Task: estimate the DFT (r2SCAN) result for a (100)-oriented surface of AgCu2Pt (space group I4/mmm) (6.0 Å thick film).
Answer: E_surf 1.6 J/m^2

Task: estimate the DFT-PBEsol result for a (100)-oriented surface of Au8Co (space group I4/mmm) (13.0 Å thick film) (remark: not the ground state; doubtful).
Answer: E_surf 1.3 J/m^2

Q: What does DFT (LDA) give for the (100) surface of YAgS2 (space group C2) (16.6 Å film) (remark: doubtful: it includes the strain energy of another functional's geometry)?
A: The E_surf is 0.6 J/m^2.

Task: estimate the PET-OMAD-S+D3(BJ) (machine-learned potential) result for a (11-20)-oriented surface of Al5PSb4 (space group R3m) (8.5 Å thick film).
Answer: E_surf 0.8 J/m^2